Calculated properties

1. rhombohedral Ga2InMg4 (R-3m): r2SCAN formation energy -0.08 eV/atom
2. tetragonal BaGaSn3 (I4mm): r2SCAN formation energy -0.38 eV/atom
3. orthorhombic La4Pt2Ru (Pbam): r2SCAN formation energy -0.84 eV/atom
4. rhombohedral Au3Ti2Zn3 (R3m): r2SCAN formation energy -0.33 eV/atom